TiSi2 (No. 70), Ge_Ti, a shortest, b intermediate, c longest
functional: r2SCAN
remark: not checked against measurements
formation energy relative to that of Ge's most stable site (extreme Ti-rich limit, where a native defect costs no energy): 5.47 eV
formation energy relative to that of Ge's most stable site (extreme Si-rich limit, where a native defect costs no energy): 0.00 eV
formation energy relative to that of Ge's most stable site (chemical potentials midway between their two extremes): 2.73 eV